Relaxed structures from a DFT study of a Ga vacancy near the interface of Si3N4 on the polar faces of Al0.25Ga0.75N

They can include metastable forms and reference structures, such as a clean host or a free molecule. Learned potentials proposed many of the starting structures, and made any amorphous part.

A periodic cell (Al20Ga54H21N146Si50, charge +1), relaxed in r2SCAN:
291
Lattice="11.4786 0 0 -0.4415 11.4701 0 -0.3003 -0.2072 23.7841" pbc="T T T"
H 7.26 10.316 0.011
N 10.196 1.195 0.468
N 0.038 6.628 0.533
N 9.17 4.402 0.672
N 6.985 1.977 0.778
N 3.828 2.713 0.834
N 0.746 3.517 0.835
N 6.085 5.024 0.763
N 2.125 8.897 0.824
N 10.558 9.675 0.809
N 4.299 11.078 0.774
N 8.302 7.367 0.912
N 5.241 8.039 0.9
N 1.636 0.416 0.959
N 3.093 5.801 0.963
N 7.463 10.42 0.995
Ga 8.737 2.495 1.246
Ga 10.134 7.854 1.336
Al 9.244 10.959 1.311
Ga 6.537 0.273 1.427
Ga 3.369 0.892 1.448
Al 0.389 1.683 1.361
Ga 5.688 3.188 1.404
Ga 10.943 4.869 1.399
Ga 7.836 5.569 1.446
Ga 1.774 7.057 1.374
Al 0.83 10.17 1.405
Ga 2.567 4.079 1.466
Al 4.775 6.271 1.454
Ga 6.987 8.629 1.54
Ga 3.902 9.327 1.494
N 8.787 2.501 3.248
N 9.223 10.925 3.225
N 0.356 1.743 3.27
N 10.957 4.835 3.3
N 10.107 7.833 3.293
N 0.859 10.075 3.31
N 6.524 0.203 3.369
N 3.482 0.95 3.386
N 5.658 3.316 3.356
N 2.571 4.056 3.404
N 7.825 5.536 3.357
N 4.82 6.324 3.367
N 1.739 7.109 3.353
N 6.947 8.613 3.44
N 3.898 9.318 3.414
Ga 1.676 0.434 3.935
Ga 10.092 1.224 3.945
Ga 6.995 2.008 3.936
Ga 9.198 4.278 3.948
Al 3.038 5.828 3.937
Ga 3.899 2.751 3.993
Ga 0.793 3.515 3.97
Al 6.09 5.054 3.977
Ga -0.044 6.603 4.019
Ga 8.342 7.338 3.999
Al 5.221 8.075 4.016
Al 2.139 8.854 3.992
Ga 10.539 9.627 3.955
Ga 7.454 10.427 3.971
Ga 4.343 11.139 4.036
N 1.7 0.453 5.9
N 10.09 1.225 5.896
N 6.981 1.951 5.904
N 3.889 2.745 5.933
N 0.78 3.507 5.922
N 9.247 4.279 5.897
N 6.093 5.021 5.861
N 3.022 5.837 5.855
N 0.125 6.401 5.882
N 8.155 7.3 5.869
N 5.175 8.131 5.895
N 2.171 8.854 5.893
N 10.578 9.801 5.853
N 7.416 10.457 5.922
N 4.368 11.13 5.986
Al 6.546 0.209 6.534
Ga 8.753 2.492 6.516
Ga 5.663 3.248 6.537
Ga 2.564 4.051 6.522
Al 10.978 4.784 6.52
Ga 7.881 5.548 6.498
Ga 4.791 6.32 6.52
Al 1.728 7.098 6.496
Ga 6.984 8.647 6.508
Al 3.89 9.37 6.528
Ga 3.456 0.959 6.569
Ga 0.38 1.712 6.564
Ga 0.824 10.114 6.572
Ga 9.202 10.889 6.559
N 6.536 0.218 8.44
N 10.991 4.786 8.418
N 7.827 5.55 8.436
N 1.741 7.104 8.385
N 3.92 9.335 8.419
N 3.425 1.006 8.533
N 0.419 1.698 8.538
N 8.755 2.505 8.459
N 5.63 3.283 8.497
N 2.612 4.009 8.487
N 4.832 6.318 8.482
N 6.936 8.638 8.452
N 0.857 10.201 8.539
N 9.208 10.93 8.505
N 10.107 7.941 8.661
Ga 9.2 4.316 9.023
Al 6.109 5.034 9.043
Ga -0.039 6.614 8.969
Ga 8.316 7.37 8.957
Al 5.22 8.095 9.027
Ga 10.087 1.244 9.114
Ga 6.981 1.998 9.091
Al 3.899 2.76 9.102
Ga 0.842 3.519 9.126
Ga 3.025 5.817 9.085
Ga 2.154 8.863 9.118
Ga 7.431 10.413 9.084
Ga 4.311 11.137 9.065
Al 1.724 0.461 9.178
Ga 10.564 9.718 9.193
N 6.131 5.004 10.943
N -0.005 6.639 10.931
N 8.337 7.383 10.907
N 5.21 8.09 10.918
N 3.906 2.77 11.011
N 9.196 4.314 10.951
N 2.973 5.843 11.044
N 7.438 10.416 11.047
N 4.266 11.053 11.01
N 1.698 0.466 11.114
N 10.073 1.304 11.061
N 7.041 1.981 11.068
N 0.824 3.499 11.135
N 2.181 8.812 11.088
N 10.565 9.774 11.238
Ga 10.97 4.872 11.505
Ga 4.792 6.276 11.547
Ga 6.985 8.604 11.547
Ga 6.472 0.165 11.583
Al 8.788 2.581 11.576
Ga 5.678 3.233 11.621
Ga 7.866 5.621 11.555
Ga 10.104 7.905 11.558
Al 3.93 9.272 11.603
Ga 3.489 0.972 11.709
Al 0.353 1.714 11.659
Al 1.673 7.076 11.662
Ga 2.606 4.061 11.766
Ga 9.135 11.034 11.761
Ga 0.945 10.125 11.87
H 0.226 1.532 13.241
H 3.797 1.15 13.3
N 6.097 -0.013 13.414
N 8.932 2.952 13.386
N 10.791 5.208 13.439
N 6.976 8.291 13.442
N 8.079 5.787 13.48
N 5.017 6.106 13.456
N 1.399 7.145 13.546
N 9.991 7.812 13.47
N 4.057 8.69 13.558
N 5.579 3.144 13.731
N 2.967 4.277 13.671
N 9.022 0.002 13.806
N 1.574 9.827 13.822
H 6.556 3.379 13.944
H -0.019 4.54 13.851
Si 9.149 4.57 13.924
H 4.263 9.626 13.948
Si 8.394 7.435 13.996
Si 5.489 7.627 14.04
Si -0.215 6.842 14.106
Si 4.583 4.651 14.22
H 0.441 2.664 14.287
Si 2.385 8.345 14.313
Si 5.591 1.329 14.416
H 9.323 10.978 14.353
Si 6.958 11.181 14.48
Si 8.829 1.724 14.561
N 0.543 3.404 14.999
N 7.247 1.383 15.132
Si 2.154 3.922 15.134
Si 0.89 10.603 15.11
N 1.519 0.808 15.37
N 10.665 10.65 15.532
N 9.196 4.337 15.595
N 3.343 2.76 15.719
N 8.465 7.868 15.705
N 4.649 0.473 15.759
N 10.087 1.845 15.767
N 5.688 7.656 15.753
N 6.584 10.179 15.787
N -0.385 6.8 15.862
Si 10.604 3.466 16.023
N 4.719 4.837 15.951
N 2.807 8.046 16.008
Si -0.112 0.812 16.132
Si 3.017 1.178 16.13
H 9.041 5.133 16.199
N 1.95 5.269 16.254
Si 7.034 8.592 16.294
Si 9.803 7.591 16.745
Si 4.372 7.932 16.749
Si 4.545 3.351 16.843
N 1.28 10.026 16.751
Si 5.268 10.874 16.771
H 6.42 2.062 16.919
Si 0.489 5.762 17.005
Si 3.447 5.403 17.058
Si -0.372 10.203 17.153
N 4.236 9.584 17.375
N 11.068 4.215 17.465
Si 2.501 9.167 17.455
N 5.689 2.356 17.575
H 6.81 6.044 17.685
N 2.59 1.356 17.78
N 10.296 8.919 17.793
N -0.147 0.322 17.86
N 9.397 6.439 17.939
N 6.848 0.122 18.029
N 3.49 4.005 18.05
N 4.058 6.707 17.954
N 7.078 8.768 18.007
H 1.984 0.639 18.154
N 0.602 6.751 18.443
H 8.74 2.14 18.506
Si 7.926 5.992 18.643
Si 7.368 10.361 18.735
Si 2.667 2.73 18.794
Si 10.058 3.886 18.906
Si 5.91 1.273 19.013
N 9.64 2.207 18.977
N 8.354 4.43 19.193
Si 10.563 6.515 19.226
N 2.106 8.847 19.188
Si 10.356 0.686 19.277
N 8.974 10.673 19.357
Si 10.105 9.299 19.496
Si 6.5 8.127 19.573
Si 4.274 6.283 19.68
N 4.976 -0.065 19.809
N 1.297 3.027 19.824
Si 1.603 7.268 19.796
N 10.933 4.979 19.928
N 3.815 2.3 19.97
N 5.42 4.904 20.01
N 2.563 5.859 20.125
N 7.497 6.862 20.098
N 4.892 7.926 20.127
N 6.397 2.48 20.223
N 9.895 7.772 20.172
N 6.637 9.756 20.173
Si 7.111 4.046 20.293
N 2.138 0.32 20.354
Si 1.715 10.065 20.432
Si 1.127 4.654 20.471
N -0.031 9.887 20.451
Si 3.77 0.74 20.649
Si 4.891 3.372 20.61
Si 4.78 9.737 20.66
Si 1.12 1.592 20.907
N 10.982 0.932 20.995
H -0.392 10.699 20.969
Si 8.691 7.371 21.326
N 0.7 7.366 21.411
H 0.163 8.233 21.375
N 3.133 9.88 21.527
Si 7.259 10.095 21.773
N 8.362 0.284 22.01
N 7.343 4.32 22.03
N 0.775 4.826 22.184
N 9.545 6.024 22.209
N 8.204 8.746 22.173
N 4.067 0.942 22.327
N 4.5 3.648 22.265
N 5.527 10.149 22.26
H 7.56 0.823 22.361
Si 9.801 1.254 22.376
N 1.66 2.286 22.397
N 10.106 3.034 22.371
H 5.466 6.137 22.388
Si -0.167 6.239 22.503
Si 8.953 4.401 22.687
Si 5.762 4.749 22.798
Si 4.047 10.828 22.812
Si 3.42 2.41 22.899
Si 0.362 3.345 22.897
H 1.904 8.668 23.587
H 10.196 9.438 23.569
H 7.947 7.318 23.686
H 4.972 7.891 23.663

A periodic cell (Al20Ga54H21N146Si50, charge -1, net moment 2 μB), relaxed in r2SCAN:
291
Lattice="11.4786 0 0 -0.4415 11.4701 0 -0.3003 -0.2072 23.7841" pbc="T T T"
H 7.257 10.307 0.012
N 10.198 1.197 0.469
N 0.045 6.629 0.537
N 9.174 4.408 0.677
N 6.989 1.978 0.774
N 3.832 2.713 0.836
N 0.751 3.518 0.837
N 6.093 5.024 0.769
N 2.128 8.894 0.831
N 10.561 9.673 0.817
N 4.303 11.078 0.774
N 1.635 0.413 0.931
N 3.104 5.802 0.928
N 8.309 7.369 0.915
N 5.246 8.038 0.906
N 7.465 10.419 0.993
Ga 8.738 2.499 1.252
Al 9.247 10.961 1.309
Ga 6.539 0.276 1.427
Ga 3.355 0.891 1.443
Al 0.405 1.674 1.359
Ga 5.691 3.187 1.406
Ga 10.953 4.872 1.411
Ga 1.794 7.044 1.389
Ga 10.143 7.848 1.353
Al 0.841 10.183 1.406
Ga 2.58 4.101 1.465
Ga 7.84 5.575 1.46
Al 4.762 6.267 1.456
Ga 3.903 9.324 1.495
Ga 6.992 8.625 1.55
N 9.221 10.931 3.22
N 0.356 1.746 3.271
N 8.788 2.508 3.252
N 10.962 4.841 3.308
N 10.106 7.83 3.3
N 0.861 10.07 3.312
N 6.523 0.208 3.369
N 3.484 0.951 3.385
N 5.66 3.319 3.357
N 2.573 4.056 3.407
N 7.83 5.544 3.368
N 4.828 6.326 3.37
N 1.741 7.11 3.362
N 6.947 8.617 3.444
N 3.897 9.32 3.416
Ga 1.677 0.432 3.927
Ga 10.094 1.23 3.943
Ga 6.996 2.012 3.937
Al 3.041 5.831 3.941
Ga 10.54 9.619 3.913
Ga 3.899 2.753 3.992
Ga 0.796 3.519 3.977
Ga 9.205 4.289 3.957
Al 6.097 5.059 3.985
Al 5.221 8.077 4.021
Al 2.135 8.845 3.994
Ga 7.451 10.427 3.97
Ga 4.34 11.139 4.034
Ga -0.036 6.608 4.074
Ga 8.346 7.348 4.051
N 10.574 9.847 5.826
N 1.694 0.437 5.899
N 10.085 1.22 5.898
N 6.982 1.952 5.906
N 3.89 2.74 5.933
N 0.777 3.498 5.928
N 9.256 4.287 5.902
N 6.111 5.018 5.865
N 3.043 5.832 5.858
N 0.106 6.437 5.929
N 8.213 7.346 5.916
N 5.162 8.137 5.895
N 2.169 8.845 5.896
N 7.4 10.459 5.921
N 4.362 11.128 5.987
Al 6.537 0.211 6.531
Ga 8.757 2.507 6.509
Ga 5.665 3.258 6.531
Ga 2.561 4.054 6.512
Al 10.996 4.814 6.507
Ga 7.899 5.588 6.485
Ga 4.8 6.316 6.51
Al 1.719 7.071 6.48
Ga 6.977 8.627 6.493
Al 3.885 9.361 6.524
Ga 3.449 0.96 6.562
Ga 0.381 1.714 6.556
Ga 0.851 10.106 6.568
Ga 9.165 10.91 6.559
N 6.532 0.218 8.44
N 10.994 4.773 8.419
N 7.826 5.543 8.435
N 1.752 7.098 8.383
N 3.916 9.335 8.42
N 3.422 1.002 8.53
N 0.416 1.689 8.537
N 8.754 2.502 8.457
N 5.629 3.28 8.496
N 2.612 4.004 8.484
N 4.837 6.316 8.481
N 6.926 8.64 8.453
N 0.854 10.193 8.536
N 9.202 10.922 8.505
N 10.106 7.924 8.683
Ga 9.202 4.315 9.018
Al 6.111 5.03 9.041
Ga -0.017 6.588 8.955
Ga 8.288 7.359 8.951
Al 5.216 8.092 9.024
Ga 10.083 1.244 9.108
Ga 6.979 1.999 9.088
Al 3.898 2.758 9.098
Ga 0.843 3.512 9.121
Ga 3.032 5.811 9.08
Ga 2.155 8.851 9.116
Ga 7.419 10.406 9.085
Ga 4.307 11.135 9.063
Al 1.723 0.456 9.172
Ga 10.567 9.736 9.201
N 9.195 4.312 10.949
N 6.129 5.002 10.942
N -0.011 6.643 10.922
N 8.34 7.384 10.898
N 5.207 8.089 10.917
N 3.903 2.766 11.004
N 2.968 5.841 11.036
N 4.263 11.052 11.01
N 1.693 0.459 11.105
N 10.069 1.3 11.058
N 7.039 1.981 11.066
N 0.82 3.495 11.132
N 2.179 8.81 11.087
N 7.431 10.415 11.051
N 10.562 9.771 11.227
Ga 10.969 4.873 11.502
Ga 4.784 6.273 11.549
Ga 6.984 8.596 11.548
Ga 6.465 0.169 11.587
Al 8.786 2.582 11.574
Ga 5.672 3.234 11.623
Ga 7.865 5.624 11.561
Ga 10.1 7.9 11.572
Al 3.928 9.27 11.604
Ga 3.483 0.974 11.709
Al 0.352 1.712 11.653
Al 1.669 7.071 11.661
Ga 2.603 4.061 11.775
Ga 9.129 11.031 11.758
Ga 0.945 10.122 11.872
H 0.225 1.514 13.232
H 3.76 1.14 13.295
N 6.09 0.004 13.42
N 8.939 2.947 13.383
N 10.793 5.205 13.439
N 6.978 8.284 13.442
N 8.074 5.775 13.485
N 5.005 6.112 13.452
N 1.393 7.154 13.541
N 9.991 7.819 13.478
N 4.056 8.695 13.557
N 5.572 3.147 13.725
N 2.95 4.277 13.655
N 9.016 0.003 13.807
N 1.575 9.834 13.821
H 6.545 3.394 13.942
H -0.014 4.539 13.852
Si 9.148 4.571 13.92
Si 8.395 7.419 13.992
Si 5.488 7.621 14.036
H 4.26 9.63 13.95
Si -0.217 6.845 14.102
Si 4.553 4.659 14.206
H 0.439 2.654 14.286
Si 2.381 8.344 14.311
Si 5.586 1.343 14.433
H 9.315 10.976 14.355
Si 6.95 11.19 14.484
Si 8.83 1.726 14.563
N 0.548 3.39 14.998
N 7.248 1.391 15.14
Si 2.169 3.9 15.114
Si 0.893 10.606 15.111
N 1.52 0.808 15.377
N 10.666 10.651 15.533
N 9.201 4.329 15.591
N 3.365 2.739 15.706
N 8.464 7.862 15.705
N 4.65 0.463 15.769
N 10.088 1.841 15.768
N 5.687 7.658 15.751
N 6.585 10.18 15.787
N 4.705 4.838 15.941
N -0.386 6.797 15.86
Si 10.612 3.463 16.019
N 2.803 8.046 16.004
Si -0.107 0.812 16.134
Si 3.018 1.179 16.143
H 9.044 5.124 16.196
N 1.946 5.255 16.243
Si 7.034 8.591 16.29
Si 9.803 7.588 16.742
Si 4.368 7.929 16.744
Si 4.535 3.347 16.835
N 1.281 10.025 16.753
Si 5.263 10.866 16.776
H 6.417 2.066 16.917
Si 3.439 5.396 17.05
Si 0.496 5.756 16.998
Si -0.37 10.203 17.153
N 4.241 9.576 17.384
N 11.068 4.212 17.462
Si 2.505 9.164 17.451
N 5.693 2.369 17.576
H 6.81 6.048 17.687
N 2.59 1.354 17.791
N 10.295 8.919 17.791
N -0.15 0.32 17.861
N 9.396 6.437 17.936
N 4.052 6.703 17.949
N 6.85 0.124 18.029
N 7.082 8.769 18.005
N 3.489 4.007 18.051
H 2.033 0.618 18.197
N 0.604 6.749 18.437
H 8.744 2.139 18.501
Si 7.926 5.994 18.644
Si 7.368 10.363 18.733
Si 2.667 2.736 18.793
Si 10.059 3.888 18.903
Si 5.912 1.282 19.007
N 9.64 2.207 18.977
N 8.351 4.429 19.191
Si 10.566 6.513 19.221
N 2.104 8.848 19.188
Si 10.359 0.687 19.28
N 8.975 10.673 19.359
Si 10.106 9.297 19.495
Si 6.5 8.127 19.571
Si 4.272 6.279 19.673
N 4.975 -0.058 19.806
N 1.292 3.029 19.82
Si 1.601 7.268 19.794
N 10.926 4.978 19.926
N 3.808 2.307 19.979
N 5.421 4.905 20.013
N 2.562 5.861 20.126
N 7.498 6.863 20.097
N 4.892 7.925 20.122
N 6.397 2.481 20.226
N 9.899 7.771 20.167
N 6.636 9.757 20.17
Si 7.109 4.049 20.295
N 2.138 0.321 20.363
N -0.03 9.891 20.448
Si 1.716 10.065 20.434
Si 1.119 4.653 20.471
Si 4.892 3.375 20.613
Si 3.771 0.745 20.652
Si 4.779 9.742 20.656
Si 1.123 1.598 20.91
N 10.985 0.936 20.997
H -0.39 10.704 20.964
Si 8.696 7.373 21.323
N 0.703 7.368 21.412
H 0.161 8.231 21.373
N 3.136 9.881 21.526
Si 7.26 10.099 21.771
N 8.364 0.288 22.011
N 7.348 4.323 22.032
N 0.77 4.829 22.181
N 9.547 6.03 22.212
N 8.209 8.752 22.164
N 4.071 0.944 22.328
N 4.508 3.648 22.268
N 5.528 10.152 22.256
H 7.564 0.825 22.368
Si 9.805 1.258 22.383
N 1.668 2.299 22.392
N 10.108 3.037 22.374
H 5.473 6.137 22.392
Si -0.162 6.243 22.511
Si 8.957 4.405 22.694
Si 5.765 4.75 22.806
Si 4.048 10.83 22.814
Si 3.422 2.414 22.903
Si 0.369 3.35 22.902
H 1.905 8.661 23.594
H 10.205 9.433 23.578
H 7.955 7.314 23.689
H 4.974 7.885 23.669

A periodic cell (Al20Ga54H21N146Si50, charge +2, net moment 1 μB), relaxed in r2SCAN:
291
Lattice="11.4786 0 0 -0.4415 11.4701 0 -0.3003 -0.2072 23.7841" pbc="T T T"
H 7.386 10.235 0.057
N 10.185 1.164 0.501
N 0.017 6.609 0.568
N 9.157 4.382 0.691
N 6.979 1.948 0.79
N 3.813 2.686 0.84
N 0.737 3.491 0.846
N 6.073 5 0.776
N 4.286 11.057 0.778
N 8.291 7.339 0.949
N 5.234 8.022 0.928
N 2.097 8.877 0.877
N 10.538 9.625 0.896
N 1.612 0.369 1
N 3.076 5.78 0.965
N 7.477 10.382 1.053
Ga 8.732 2.465 1.241
Ga 6.529 0.238 1.408
Ga 3.342 0.864 1.446
Al 0.389 1.652 1.371
Ga 5.673 3.155 1.393
Ga 10.939 4.843 1.408
Al 4.749 6.246 1.448
Ga 1.763 7.026 1.397
Ga 10.107 7.805 1.416
Al 9.253 10.932 1.373
Ga 2.558 4.064 1.464
Ga 7.818 5.543 1.458
Ga 3.883 9.308 1.497
Al 0.804 10.145 1.474
Ga 6.981 8.588 1.581
N 0.341 1.723 3.292
N 8.78 2.468 3.259
N 10.949 4.811 3.313
N 9.234 10.873 3.318
N 6.516 0.166 3.37
N 3.464 0.917 3.399
N 5.64 3.276 3.354
N 2.558 4.027 3.411
N 7.794 5.498 3.382
N 4.8 6.298 3.368
N 1.712 7.089 3.382
N 10.025 7.765 3.41
N 3.867 9.297 3.427
N 0.789 10.025 3.413
N 6.927 8.569 3.495
Ga 1.656 0.411 3.935
Ga 6.984 1.978 3.917
Ga 9.194 4.249 3.934
Al 3.018 5.802 3.924
Ga 10.09 1.208 3.957
Ga 3.881 2.721 3.986
Ga 0.785 3.493 3.973
Al 6.052 5.011 3.961
Al 5.177 8.046 4.005
Al 2.115 8.822 4.016
Ga 10.496 9.528 4.018
Ga 7.436 10.399 3.97
Ga 4.329 11.116 4.031
Ga -0.051 6.561 4.069
Ga 8.252 7.262 4.144
N 6.091 5.01 5.846
N 3.019 5.818 5.85
N 1.672 0.41 5.919
N 10.1 1.188 5.917
N 6.991 1.924 5.897
N 3.886 2.727 5.933
N 0.767 3.494 5.932
N 9.242 4.304 5.886
N 0.082 6.451 5.942
N 5.167 8.102 5.887
N 2.166 8.839 5.921
N 7.433 10.396 5.931
N 4.367 11.111 5.989
N 10.518 9.434 6.208
Ga 7.863 5.622 6.383
Ga 6.968 8.564 6.435
Al 6.54 0.187 6.528
Ga 8.749 2.506 6.501
Ga 5.668 3.232 6.52
Ga 2.559 4.038 6.51
Al 10.989 4.803 6.495
Ga 4.771 6.288 6.503
Al 1.729 7.064 6.474
Al 3.898 9.354 6.527
Ga 3.452 0.95 6.564
Ga 0.391 1.716 6.578
Ga 0.909 10.124 6.648
Ga 9.143 10.951 6.619
N 10.065 8.287 6.811
N 10.155 8.162 8.171
N 7.856 5.604 8.345
N 6.552 0.219 8.431
N 8.762 2.527 8.443
N 10.992 4.811 8.403
N 1.756 7.128 8.376
N 6.974 8.629 8.388
N 3.948 9.34 8.416
N 3.451 1.026 8.532
N 5.653 3.299 8.483
N 2.621 4.02 8.483
N 4.839 6.324 8.466
N 9.215 10.966 8.533
N 0.433 1.716 8.552
N 0.922 10.241 8.587
Ga 0.017 6.595 8.933
Ga 8.325 7.38 8.928
Ga 9.201 4.339 8.985
Al 6.129 5.053 9.011
Al 5.24 8.094 9.007
Ga 10.097 1.294 9.128
Ga 6.991 2.007 9.081
Al 3.922 2.78 9.095
Ga 0.857 3.536 9.128
Ga 3.042 5.819 9.082
Ga 2.198 8.871 9.141
Ga 7.432 10.418 9.083
Ga 4.325 11.148 9.066
Al 1.764 0.507 9.207
Ga 10.629 9.838 9.221
N 8.401 7.424 10.834
N 9.2 4.339 10.911
N 6.16 5.032 10.912
N -0.024 6.7 10.861
N 5.237 8.102 10.896
N 3.925 2.792 11.006
N 2.978 5.858 11.04
N 7.448 10.424 11.034
N 4.279 11.067 11.006
N 1.713 0.495 11.129
N 10.083 1.327 11.063
N 7.053 1.996 11.053
N 0.827 3.533 11.131
N 2.205 8.826 11.093
N 10.584 9.798 11.203
Ga 10.965 4.911 11.481
Ga 7.893 5.658 11.539
Ga 4.807 6.289 11.536
Ga 7.009 8.61 11.535
Ga 6.483 0.181 11.581
Al 8.794 2.609 11.565
Ga 5.7 3.259 11.611
Al 1.674 7.096 11.649
Ga 10.121 7.947 11.586
Al 3.957 9.284 11.608
Ga 3.511 0.993 11.721
Al 0.362 1.744 11.67
Ga 2.619 4.071 11.757
Ga 9.136 11.06 11.765
Ga 0.978 10.149 11.884
H 0.229 1.559 13.246
H 3.791 1.163 13.3
N 6.118 0.002 13.409
N 8.942 2.969 13.368
N 10.791 5.232 13.411
N 5.006 6.117 13.444
N 6.986 8.289 13.417
N 8.082 5.8 13.455
N 1.4 7.147 13.528
N 9.999 7.844 13.473
N 4.066 8.701 13.546
N 5.598 3.158 13.733
N 2.989 4.258 13.684
N 9.043 0.007 13.788
H -0.02 4.559 13.822
N 1.572 9.832 13.815
H 6.576 3.396 13.942
Si 9.148 4.59 13.909
H 4.269 9.632 13.95
Si 8.402 7.439 13.993
Si 5.496 7.637 14.032
Si -0.216 6.858 14.107
Si 4.612 4.665 14.229
H 0.444 2.69 14.279
Si 2.389 8.348 14.309
H 9.346 10.99 14.346
Si 5.631 1.34 14.421
Si 8.85 1.74 14.547
Si 6.979 11.186 14.478
N 0.536 3.437 14.984
N 7.275 1.392 15.127
Si 0.89 10.609 15.109
Si 2.133 3.959 15.152
N 1.526 0.817 15.361
N 10.666 10.663 15.527
N 9.197 4.353 15.577
N 4.661 0.506 15.745
N 3.319 2.798 15.736
N 5.69 7.667 15.741
N 8.464 7.871 15.699
N 10.101 1.861 15.752
N 6.591 10.187 15.78
N -0.389 6.808 15.857
Si 10.601 3.486 16.018
N 4.729 4.85 15.954
N 2.808 8.05 15.995
Si -0.108 0.821 16.134
Si 3.026 1.185 16.114
H 9.023 5.138 16.191
N 1.947 5.296 16.255
Si 7.037 8.598 16.297
Si 9.798 7.596 16.749
Si 4.373 7.947 16.739
N 1.277 10.028 16.743
Si 5.272 10.884 16.772
H 6.437 2.078 16.931
Si 4.567 3.373 16.857
Si 0.481 5.776 17.013
Si 3.445 5.422 17.06
Si -0.374 10.208 17.152
N 4.235 9.598 17.361
N 11.067 4.224 17.461
Si 2.501 9.173 17.452
N 5.7 2.371 17.579
H 6.804 6.048 17.688
N 2.596 1.37 17.765
N 10.29 8.926 17.791
N -0.143 0.33 17.857
N 9.391 6.442 17.939
N 6.844 0.13 18.029
N 3.487 4.01 18.04
N 4.061 6.721 17.951
N 7.074 8.773 18.007
H 1.957 0.665 18.111
N 0.59 6.76 18.447
H 8.727 2.145 18.529
Si 7.92 5.995 18.647
Si 7.364 10.366 18.739
Si 2.665 2.734 18.799
Si 10.053 3.891 18.907
Si 5.905 1.277 19.023
N 9.641 2.212 18.971
N 8.348 4.431 19.194
Si 10.553 6.517 19.235
N 2.103 8.85 19.182
Si 10.354 0.69 19.278
N 8.971 10.678 19.353
Si 10.098 9.299 19.498
Si 6.495 8.129 19.576
Si 4.269 6.29 19.686
N 4.973 -0.067 19.81
N 1.297 3.03 19.826
Si 1.593 7.273 19.8
N 10.922 4.979 19.934
N 3.823 2.296 19.96
N 5.409 4.902 20.014
N 2.555 5.862 20.122
N 7.488 6.861 20.102
N 4.886 7.93 20.128
N 6.397 2.479 20.233
N 9.881 7.775 20.179
N 6.636 9.757 20.177
N 2.133 0.325 20.34
Si 7.107 4.047 20.298
N -0.035 9.887 20.446
Si 1.708 10.067 20.425
Si 1.113 4.655 20.48
Si 3.765 0.735 20.647
Si 4.89 3.368 20.621
Si 4.771 9.735 20.662
Si 1.115 1.591 20.908
N 10.977 0.931 20.997
H -0.396 10.694 20.971
Si 8.678 7.37 21.337
N 0.688 7.36 21.422
H 0.151 8.228 21.385
N 3.121 9.879 21.523
Si 7.241 10.089 21.785
N 8.353 0.274 22.025
N 7.334 4.318 22.039
N 0.759 4.819 22.196
N 9.531 6.02 22.226
N 8.185 8.74 22.196
N 4.057 0.933 22.328
N 4.491 3.638 22.273
N 5.513 10.14 22.266
H 7.551 0.824 22.358
Si 9.795 1.237 22.384
N 1.653 2.28 22.399
N 10.093 3.017 22.394
H 5.453 6.129 22.408
Si -0.181 6.234 22.518
Si 8.942 4.391 22.7
Si 5.751 4.738 22.807
Si 4.031 10.816 22.81
Si 3.407 2.398 22.903
Si 0.355 3.333 22.906
H 1.845 8.674 23.638
H 7.955 7.3 23.722
H 4.983 7.888 23.692
H 10.181 9.377 23.656
